crystal & space group & theory & computed energy band gap [eV] \\
\hline
S4 Te4 V1 W3 & Pm & PBE+D3(BJ) & 0.00 \\